Simulation summary

formation of HfF(OH)3 and Zr(OH)4 from HF and Zr(OH)3(OHf(OH)3) in an aqueous medium, purely implicit solvation in pure water, undissociated molecules at 1 M / r2SCAN-D4/SMD//B3LYP-D4 (remark: checked against only a few measurements; the continuum hydrates HF too weakly) / reaction Gibbs energy ΔrG at 25 °C: -51.0 kJ mol⁻¹
H2O + SiH(OH)(SiH3)(SnH3) → Si(OH)2(SiH3)(SnH3) + H2 (in water), purely implicit solvation in pure water, undissociated molecules at 1 M / ωB97M-V/C-PCM//B3LYP-D4 (remark: checked against only a few measurements) / reaction Gibbs energy ΔrG at 25 °C: -81.7 kJ mol⁻¹
the aqueous reaction C2H10O3Si3 (SMILES C[Si]1(C)O[SiH2]O[SiH2]O1) + HF → SiF(CH3)2(OSiH2OSiH2OH), undissociated molecules at 1 mol/L in pure water, no explicit solvent / PBE0-D3(BJ)/SMD//B3LYP-D4 (remark: checked against only a few measurements; the continuum hydrates HF too weakly) / reaction Gibbs energy ΔrG at 25 °C: -23.0 kJ mol⁻¹
the aqueous reaction Si(OH)3(N(CH3)2) + H3PO4 → CH3(NHCH3) + Si(OH)3(OP(O)(OH)2), undissociated molecules at 1 mol/L in pure water, no explicit solvent / DLPNO-CCSD(T)/CBS//B3LYP-D4 plus ωB97M-V/SMD solvation (remark: checked against only a few measurements) / reaction Gibbs energy ΔrG at 25 °C: -56.7 kJ mol⁻¹